DFT results

r²SCAN+rVV10 gives initially bare InP(110), after adsorbing 5.4 F per nm² (1.47 nm² cell) (remark: a rebuilt layer, which a real surface needn't reach; from a provisional projection) a mean ICOHP per F–P bond, added F with 1 P neighbours of -9.46 eV and a mean F-P bond order (ICOBI) for added F bonded to 1 P of 0.64.